Calculations on an In atom (bonded to 6 O; to 5 O without the defect; 3.59 Å from the defect) at interstitial H (charge -1; as a hydroxyl; nearest metals Ga at 2.4 Å, Zn at 2.5 Å, Ga at 2.5 Å, Zn at 2.7 Å and Zn at 2.8 Å) in amorphous InGaZnO4 (cooled at 3 K/ps) with LAK on r2SCAN geometries (remark: such values missed their lab check, which had only other elements; a learned potential made the glass; it may ionize in a larger cell; metals trap two of the electrons, and in HSE06 such forms are almost never as stable as charge +1; includes a lasting rearrangement of the glass) yield a ¹¹⁵In C_Q of -351 MHz.